the study of a defect (r2SCAN+rVV10, along one configuration coordinate) run on Cd3Bi2I12 [P-31m], Tl substitutional on Cd finished: full width at half maximum of the defect emission at 300 K = 0.35 eV, Huang–Rhys parameter S of the defect center = 33.6